DFT results

Task: estimate the r2SCAN+rVV10 result for glassy Ta12Zr9.3Y6.7Sc5.3O66.7 (remark: a learned potential made the glass; this method failed its lab check; its conductivities tend to be low).
Answer: Allen-Feldman thermal conductivity (600 K) 1.03 W/(m K)

Task: estimate the r2SCAN+rVV10 result for glassy Si23B8Zn5.5O63.5 (remark: a learned potential made the glass; this method failed its lab check; its conductivities tend to be low).
Answer: Allen-Feldman thermal conductivity (100 K) 0.389 W/(m K), Allen-Feldman thermal conductivity (150 K) 0.527 W/(m K), Allen-Feldman thermal conductivity (200 K) 0.624 W/(m K), Allen-Feldman thermal conductivity (250 K) 0.695 W/(m K), Allen-Feldman thermal conductivity (400 K) 0.825 W/(m K) and Allen-Feldman thermal conductivity (500 K) 0.874 W/(m K)

Task: estimate the r2SCAN+rVV10 result for glassy germanium-tellurium (11 at.% Ge and 89 at.% Te) (remark: a learned potential made the glass; this method failed its lab check; its conductivities tend to be low).
Answer: Allen-Feldman thermal conductivity (600 K) 0.138 W/(m K)

Task: estimate the r2SCAN+rVV10 result for amorphous P13S63Se24 (remark: a learned potential made the glass; this method failed its lab check; its conductivities tend to be low).
Answer: Allen-Feldman thermal conductivity (600 K) 0.141 W/(m K)

Task: estimate the r2SCAN+rVV10 result for glassy Hf18.7Zr14.7O66.7 (remark: a learned potential made the glass; this method failed its lab check; its conductivities tend to be low).
Answer: Allen-Feldman thermal conductivity (600 K) 1.06 W/(m K)

Task: estimate the r2SCAN+rVV10 result for glassy germanium-tellurium-selenium (30 at.% Ge, 9 at.% Te and 61 at.% Se) (remark: a learned potential made the glass; this method failed its lab check; its conductivities tend to be low).
Answer: Allen-Feldman thermal conductivity (100 K) 0.127 W/(m K), Allen-Feldman thermal conductivity (150 K) 0.135 W/(m K), Allen-Feldman thermal conductivity (200 K) 0.139 W/(m K), Allen-Feldman thermal conductivity (250 K) 0.141 W/(m K), Allen-Feldman thermal conductivity (400 K) 0.144 W/(m K) and Allen-Feldman thermal conductivity (500 K) 0.145 W/(m K)

Q: What does r2SCAN+rVV10 give for amorphous Si66Ca34 oxide (remark: a learned potential made the glass; this method failed its lab check; its conductivities tend to be low)?
A: The Allen-Feldman thermal conductivity (100 K) is 0.436 W/(m K), the Allen-Feldman thermal conductivity (150 K) is 0.591 W/(m K), the Allen-Feldman thermal conductivity (200 K) is 0.693 W/(m K), the Allen-Feldman thermal conductivity (250 K) is 0.765 W/(m K), the Allen-Feldman thermal conductivity (400 K) is 0.889 W/(m K) and the Allen-Feldman thermal conductivity (500 K) is 0.933 W/(m K).

Task: estimate the r2SCAN+rVV10 result for glassy Ge24.5Nb5.9Bi2.3O67.3 (remark: a learned potential made the glass; the cells have voids; this method failed its lab check; its conductivities tend to be low).
Answer: Allen-Feldman thermal conductivity (100 K) 0.315 W/(m K), Allen-Feldman thermal conductivity (150 K) 0.401 W/(m K), Allen-Feldman thermal conductivity (200 K) 0.455 W/(m K), Allen-Feldman thermal conductivity (250 K) 0.493 W/(m K), Allen-Feldman thermal conductivity (400 K) 0.558 W/(m K) and Allen-Feldman thermal conductivity (500 K) 0.581 W/(m K)

Task: estimate the r2SCAN+rVV10 result for glassy gallium-selenium (7 at.% Ga and 93 at.% Se) (remark: a learned potential made the glass; this method failed its lab check; its conductivities tend to be low).
Answer: Allen-Feldman thermal conductivity (600 K) 0.141 W/(m K)

Q: What does r2SCAN+rVV10 give for glassy Si36.2Ca5.4O19.9N38.6 (remark: a learned potential made the glass; this method failed its lab check; its conductivities tend to be low)?
A: The Allen-Feldman thermal conductivity (600 K) is 1.38 W/(m K).

Task: estimate the r2SCAN+rVV10 result for amorphous Si61Li25B14 oxide (remark: a learned potential made the glass; this method failed its lab check; its conductivities tend to be low).
Answer: Allen-Feldman thermal conductivity (100 K) 0.441 W/(m K), Allen-Feldman thermal conductivity (150 K) 0.620 W/(m K), Allen-Feldman thermal conductivity (200 K) 0.748 W/(m K), Allen-Feldman thermal conductivity (250 K) 0.841 W/(m K), Allen-Feldman thermal conductivity (400 K) 1.01 W/(m K) and Allen-Feldman thermal conductivity (500 K) 1.07 W/(m K)

Task: estimate the r2SCAN+rVV10 result for amorphous Bi35Al19Te46 oxide (remark: a learned potential made the glass; this method failed its lab check; its conductivities tend to be low).
Answer: Allen-Feldman thermal conductivity (100 K) 0.268 W/(m K), Allen-Feldman thermal conductivity (150 K) 0.346 W/(m K), Allen-Feldman thermal conductivity (200 K) 0.401 W/(m K), Allen-Feldman thermal conductivity (250 K) 0.441 W/(m K), Allen-Feldman thermal conductivity (400 K) 0.506 W/(m K) and Allen-Feldman thermal conductivity (500 K) 0.527 W/(m K)

Q: What does r2SCAN+rVV10 give for glassy Sc18.4Al13.2La8.4O60 (remark: a learned potential made the glass; this method failed its lab check; its conductivities tend to be low)?
A: The Allen-Feldman thermal conductivity (100 K) is 0.447 W/(m K), the Allen-Feldman thermal conductivity (150 K) is 0.667 W/(m K), the Allen-Feldman thermal conductivity (200 K) is 0.828 W/(m K), the Allen-Feldman thermal conductivity (250 K) is 0.940 W/(m K), the Allen-Feldman thermal conductivity (400 K) is 1.12 W/(m K) and the Allen-Feldman thermal conductivity (500 K) is 1.17 W/(m K).

Q: What does r2SCAN+rVV10 give for amorphous Zn45In39W16 oxide (remark: a learned potential made the glass; this method failed its lab check; its conductivities tend to be low)?
A: The Allen-Feldman thermal conductivity (100 K) is 0.410 W/(m K), the Allen-Feldman thermal conductivity (150 K) is 0.526 W/(m K), the Allen-Feldman thermal conductivity (200 K) is 0.604 W/(m K), the Allen-Feldman thermal conductivity (250 K) is 0.657 W/(m K), the Allen-Feldman thermal conductivity (400 K) is 0.739 W/(m K) and the Allen-Feldman thermal conductivity (500 K) is 0.763 W/(m K).

Q: What does r2SCAN+rVV10 give for glassy gallium-arsenic-selenium (20 at.% Ga, 44 at.% As and 36 at.% Se) (remark: a learned potential made the glass; this method failed its lab check; its conductivities tend to be low)?
A: The Allen-Feldman thermal conductivity (100 K) is 0.152 W/(m K), the Allen-Feldman thermal conductivity (150 K) is 0.165 W/(m K), the Allen-Feldman thermal conductivity (200 K) is 0.170 W/(m K), the Allen-Feldman thermal conductivity (250 K) is 0.173 W/(m K), the Allen-Feldman thermal conductivity (400 K) is 0.176 W/(m K) and the Allen-Feldman thermal conductivity (500 K) is 0.176 W/(m K).

Q: What does r2SCAN+rVV10 give for glassy In19.6Zn10.4Sn10O59.9 (remark: a learned potential made the glass; this method failed its lab check; its conductivities tend to be low)?
A: The Allen-Feldman thermal conductivity (100 K) is 0.439 W/(m K), the Allen-Feldman thermal conductivity (150 K) is 0.573 W/(m K), the Allen-Feldman thermal conductivity (200 K) is 0.667 W/(m K), the Allen-Feldman thermal conductivity (250 K) is 0.731 W/(m K), the Allen-Feldman thermal conductivity (400 K) is 0.828 W/(m K) and the Allen-Feldman thermal conductivity (500 K) is 0.857 W/(m K).

Task: estimate the r2SCAN+rVV10 result for glassy Hf24.4La16.2O32.1N27.3 (remark: a learned potential made the glass; this method failed its lab check; its conductivities tend to be low).
Answer: Allen-Feldman thermal conductivity (600 K) 0.823 W/(m K)

Task: estimate the r2SCAN+rVV10 result for glassy Ti24.1Al6.8Nb3.1O66 (remark: a learned potential made the glass; this method failed its lab check; its conductivities tend to be low).
Answer: Allen-Feldman thermal conductivity (100 K) 0.522 W/(m K), Allen-Feldman thermal conductivity (150 K) 0.783 W/(m K), Allen-Feldman thermal conductivity (200 K) 0.977 W/(m K), Allen-Feldman thermal conductivity (250 K) 1.12 W/(m K), Allen-Feldman thermal conductivity (400 K) 1.35 W/(m K) and Allen-Feldman thermal conductivity (500 K) 1.42 W/(m K)

Q: What does r2SCAN+rVV10 give for amorphous B37N32H31 at 2.405 g/cm³ (remark: a learned potential made the glass; the glass is under strong stress; this method failed its lab check; its conductivities tend to be low)?
A: The Allen-Feldman thermal conductivity (600 K) is 2.18 W/(m K).

Q: What does r2SCAN+rVV10 give for glassy Hf20.8Ta8Zr3.2O68 (remark: a learned potential made the glass; this method failed its lab check; its conductivities tend to be low)?
A: The Allen-Feldman thermal conductivity (600 K) is 0.976 W/(m K).

Task: estimate the r2SCAN+rVV10 result for glassy Si0.92Zr0.08O1.53N0.31 (remark: a learned potential made the glass; this method failed its lab check; its conductivities tend to be low).
Answer: Allen-Feldman thermal conductivity (600 K) 1.15 W/(m K)

Q: What does r2SCAN+rVV10 give for amorphous In71Sn29 oxide (remark: a learned potential made the glass; this method failed its lab check; its conductivities tend to be low)?
A: The Allen-Feldman thermal conductivity (100 K) is 0.440 W/(m K), the Allen-Feldman thermal conductivity (150 K) is 0.584 W/(m K), the Allen-Feldman thermal conductivity (200 K) is 0.685 W/(m K), the Allen-Feldman thermal conductivity (250 K) is 0.755 W/(m K), the Allen-Feldman thermal conductivity (400 K) is 0.860 W/(m K) and the Allen-Feldman thermal conductivity (500 K) is 0.891 W/(m K).

Q: What does r2SCAN+rVV10 give for amorphous Al54Y24Si17B5 oxide (remark: a learned potential made the glass; this method failed its lab check; its conductivities tend to be low)?
A: The Allen-Feldman thermal conductivity (600 K) is 1.18 W/(m K).

Task: estimate the r2SCAN+rVV10 result for glassy Al21.1B9.8Si6.3Sr2O60.9 (remark: a learned potential made the glass; this method failed its lab check; its conductivities tend to be low).
Answer: Allen-Feldman thermal conductivity (600 K) 1.13 W/(m K)